DFT results

Formula & System & Method & Remark & Segregation energy from a substitutional site in bulk RhAl (negative if bound) [eV] \\
\hline
Mn substituting for Al at the Σ5 (310)[001] symmetric tilt grain boundary in RhAl with the CsCl structure & substitutional at an Al site 1.9 Å from the GB plane, one solute per 0.84 nm² & DFT (r2SCAN) & not checked against measurements & 0.12 \\